Calculated properties

monoclinic Hg7O6F2 in C2, no. 5
functional: r2SCAN+rVV10
computed minimum direct band gap: 1.53 eV